First-principles data

We ran DFT (PBEsol) on TiGaSb in Fdd2 (+0.75% shear strain between [001] and [010]) and found that its calculated band gap is 0.00 eV.

We ran DFT (PBEsol) on orthorhombic ordered NiGe0.5Si0.5 in Pmc2_1 (biaxial ε∥ = +1%, (010) plane) and found that its volume is 12.6 Å³ per atom.

When an atomically thin sheet of ordered W0.5Mo0.5S2 (biaxially strained in plane by -0.75%) is calculated with DFT (PBE), the energy relative to the unstrained cell is 2.008 meV/atom and the mean in-plane stress, positive in tension is -1.311 N/m.

When tetragonal ordered GaAs0.25P0.25Sb0.5 in P-4m2 ([110], [001] shear strain component = +1.12%) is calculated with MACE-MPA-0+D3(BJ) (machine-learned potential), the energy relative to the unstrained cell is 0.443 meV/atom and the shear stress is 0.508 GPa.